DFT results

Q: What does DFT (PBEsol) give for the band of the bend of SiH bonded to two Cl and O (the lower in wavenumber of 2 such; one mode per cell) at the reacting site before the step O-SiHCl2* + H2O → O-SiHCl(OH)* + HCl (earlier: SiHCl3 binds at O-H and loses Cl as HCl) on amorphous SiO2 with 4.1 OH per nm² (1.5 nm² cell) (remark: not checked against measurements; one small patch, and a learned potential made the glass)?
A: The surface-normal component of the infrared intensity per cell is 27 km/mol.

Q: What does r2SCAN+rVV10 give for the band of the wag of SiH2 bonded to two Si (one mode per cell) at the reacting site before the step H* + H* → H2(g) (with one atom from each of two neighbouring top atoms that aren't dimerised (SiH-H and GeH-H); each site atom also has an outer H) on H-covered Si(001)-2×1 (2.4 nm² cell) (remark: not checked against measurements; this method's intensities are noisy on Si and Ge, and weak ones by twofold or more)?
A: The surface-normal component of the infrared intensity per cell is 0.2 km/mol.

Q: What does DFT (PBEsol) give for the band of the C-C stretch of CH3 bonded to C (mixed with the N-C stretch of CH3 bonded to N; the higher in wavenumber of 2 such; one mode per cell) at the reacting site after the step O-H* + Hf(NEtMe)4 → O-Hf(NEtMe)3* + HNEtMe on Ge(100)-(2×1) with coadsorbed OH and H (one pair per dimer, all OH along one edge of the dimer row) (1.3 nm² supercell) (remark: not checked against measurements; the product may have lower forms)?
A: The surface-normal component of the infrared intensity per cell is 0.7 km/mol.

Q: What does rev-vdW-DF2 give for the band of the rock of CH3 bonded to Si (the 2nd highest in wavenumber of 3 such; 2 modes per cell) at the reacting site after the step O-H* + SiMe3(NMe2) → O-SiMe3* + HNMe2 on hydroxylated (0001) surface of α-Al2O3 at a bridging OH coverage of 15.3 nm⁻² (1.4 nm² supercell) (remark: not checked against measurements; the product may have lower forms)?
A: The surface-normal component of the infrared intensity per cell is 7.6 km/mol.

Q: What does DFT (PBEsol) give for the band of the rock of SiH3 bonded to C (mixed with the motion of the slab's own bonds; the higher in wavenumber of 2 such; one mode per cell) at the reacting site after the step SiH4(g) → SiH3* + H* (at two bonded surface atoms (bare Si and bare C)) on otherwise H-covered 4H-SiC(11-20) (1.1 nm² cell) (remark: not checked against measurements; the product may have lower forms; rough, from few k-points)?
A: The IR intensity per cell summed over both in-plane directions is 43 km/mol.

Q: What does rev-vdW-DF2 give for the band of the bend of OH bonded to two Hf (the lower in wavenumber of 2 such; one mode per cell) at the reacting site after the step OH* + aniline → NHPh* + H2O on hydroxylated (-111) surface of monoclinic HfO2 with 2.3 terminal OH/nm² and 2.3 bridging OH/nm² (1.3 nm² supercell) (remark: not checked against measurements; the product may have lower forms)?
A: The surface-normal component of the infrared intensity per cell is 18 km/mol.

Q: What does DFT (PBEsol) give for the band of the antisymmetric Si-N stretch of NH bonded to two Si (one mode per cell) on a-Si3N4 with NH2 and NH surface densities of 4.3 and 4.3 nm⁻² (1.2 nm² supercell) (remark: not checked against measurements; one small patch, and a learned potential made the glass)?
A: The surface-normal component of the infrared intensity per cell is 0.6 km/mol.